Calculated properties

Within DFT-PBEsol, the band of the Hf-Cl stretch of Cl bonded to Hf (the higher in wavenumber of 2 such; one mode per cell) at the reacting site after the step O-HfCl3* + N2H4 → O-HfCl2(NHNH2)* + HCl (earlier: HfCl4 binds at O-H and loses Cl as HCl) on α-cristobalite SiO2(101) with 4.9 single silanols per nm² (1.6 nm² cell) (remark: not checked against measurements; the product may have lower forms; less sure, as it couples to atoms that were held) is found to have an infrared intensity (per cell, field normal to the surface) of 16 km/mol.
Within r2SCAN+rVV10, the ligand transfer F* + AlCl(CH3)2 → CH3* + AlFCl(CH3), which hands CH3 to a top Sc atom (originally bonded to 5 F) on ScF₃(100), fivefold site (1.62 nm² cell) (remark: not checked against measurements; the product has a lower form) is found to have a reaction energy (from the separated reactants to the separated products) of 1.29 eV and a desorption energy of the gaseous product of 3.08 eV.
IrF on Ir(211) with 5.5 preadsorbed F atoms per nm² (1.09 nm² cell) was studied in RPBE//rev-vdW-DF2 (remark: the same calculation in rev-vdW-DF2 missed its lab check on clean surfaces), where its formation energy (against Ir(s), HF(g) and H2(g)) equals 0.72 eV and its change in adsorption energy from the clean surface (positive if weaker) equals 0.88 eV.
a W vacancy in a stack of amorphous HfO2 between W(110) electrodes with 6.2 more O per nm² (in the electrode's outer plane at interface 1, at a site bonded to 2 O + 6 W, 8.8×10¹³ per cm²) was studied in DFT-PBEsol (remark: one site in one model; includes a wider rearrangement of the stack; only its sign was checked against measurements), where its shift of the electron barrier (positive if the effective work function rises) equals -0.06 eV.
the reaction AlBrCl3* → AlBrCl2* + Cl* on Al-terminated γ-TiAl(110) was studied in r2SCAN+rVV10//rev-vdW-DF2 (remark: this method puts whole depositions too far uphill; the slab's lower magnetic state isn't used), where its reaction energy (each species adsorbed separately) equals -0.27 eV.
An O atom (bonded to 2 Ga and 1 Zn; 3.87 Å from the defect) at interstitial H (charge +1; as a hydroxyl; nearest metals Zn at 2.4 Å, In at 2.7 Å, In at 2.9 Å, Zn at 2.9 Å and In at 2.9 Å) in amorphous InGaZnO₄ was studied in DFT-r2SCAN (remark: not checked against measurements; a learned potential made the glass; includes a lasting rearrangement of the glass; without the cell's charged background, about 0.2 eV higher per unit of positive charge; with the core hole its sign may differ), where its initial-state O 1s binding-energy shift (relative to its element's mean in the defect-free film) equals 0.68 eV and its initial-state O 1s binding-energy shift (relative to the same atom without the defect) equals -0.01 eV.
monoclinic (P21/c) HfO2 with Y on 6.25% of the cation sites and compensating vacancies on 1.56% of the O sites (clamped to the polar phase's (001) plane at +3% biaxial strain, in its own lowest orientation, one quasi-random Hf30Y2O63 cell) was studied in r2SCAN+rVV10, where its density equals 9.648 g/cm³ and its effective polar phonon frequency equals 333 cm-1.
Within r2SCAN+rVV10//rev-vdW-DF2, the reaction Sc(N(CH3)2)* + H* → Sc* + HN(CH3)2* on Al/Sc-terminated Al3Sc(111) (remark: the same calculation in rev-vdW-DF2 missed its lab check; the saddle is only one stage's, and another may be higher; DFT didn't follow the whole path) is found to have an activation barrier from the separately adsorbed reactants of 1.31 eV.
InAs:Sn (F-43m, N_Sn = 6.6×10²⁰ cm⁻³, 3.7% of In sites) (periodic array of neutral dopants, at the undoped r2SCAN+rVV10 lattice, no spin-orbit coupling) was studied in HSE06 on r2SCAN geometries (remark: not checked against measurements), where its band velocity relative to the undoped band's (corrected for the array's band folding, at the Fermi surface) equals 0.99, its spectral weight kept by the unfolded band (at the Fermi surface) equals 84 %, its share of the band on Sn (at the Fermi surface) equals 6.6 % and its share of the band on the replaced atom before doping (at the Fermi surface) equals 2.2 %.
Within binary-encounter-Bethe (BEB) theory on Hartree-Fock orbitals with an ωB97M-V threshold, gaseous SnMe(NH2)3 (name: triamido(methyl)tin) (remark: not checked against measurements) is found to have a total electron-impact ionization cross section at 10 eV of 0.149 Å², a total electron-impact ionization cross section at 12 eV of 0.680 Å², a total electron-impact ionization cross section at 15 eV of 2.08 Å², a total electron-impact ionization cross section at 20 eV of 5.16 Å², a total electron-impact ionization cross section at 30 eV of 9.66 Å² and a total electron-impact ionization cross section at 50 eV of 13.4 Å².
P21/c Hf₀.₅Zr₀.₅O₂ with 6.25% of the cations replaced by Sr, charge-balanced by O vacancies at 3.12% site concentration (clamped to the polar phase's (001) plane at 0% biaxial strain, in its own lowest orientation, one quasi-random Hf15Zr15Sr2O62 cell) was studied in r2SCAN+rVV10, where its effective coordination number of Sr equals 5.6, its mean bond length of Sr equals 2.415 Å, its effective coordination number of Hf equals 6.6, its mean bond length of Hf equals 2.121 Å, its effective coordination number of Zr equals 6.5 and its mean bond length of Zr equals 2.133 Å.
Within HSE06-D3(BJ)//r2SCAN+rVV10, the reaction Hf(OtBu)4 → Hf(OtBu)3* + OtBu* (Hf(OtBu)4 = tetrakis(tert-butoxo)hafnium) on amorphous Al2O3 with 7.2 OH per nm² (2.22 nm² cell) (remark: r2SCAN+rVV10 missed its lab check on barriers; one patch of a glass that a learned potential made; the saddle may be that of another motion; the slab has a lower form) is found to have a transition-state energy (relative to the separated reactants) of -1.29 eV.